Within PBEsol on HSE06 geometries, an indium-site vacancy paired with the hydrogen interstitial in bixbyite indium oxide (charge -1, spin 1/2, on the In site with 6 O at a mean 2.19 Å, about C1 symmetry, nucleus: In with 6 O at 2.13 to 2.26 Å, 4.77 Å from the atom with the most spin) (remark: this charge is never the stable one; the isotropic part lacks core polarization) is found to have an isotropic ¹¹⁵In hyperfine coupling a of -46.3 MHz and an axial ¹¹⁵In hyperfine coupling b (A∥ = a + 2b) of 2.64 MHz.